DFT results

SiO2 on Si(001), Si dangling bond (backed by three Si, a model of the Pb1 centre) with Sb in place of the Si near the interface, 0.7 Å from interface 2 on the Si side; HSE06 (remark: one site in one model; shallow levels aren't counted); single stable charge state over the full range of EF in the Si gap: 0.00 e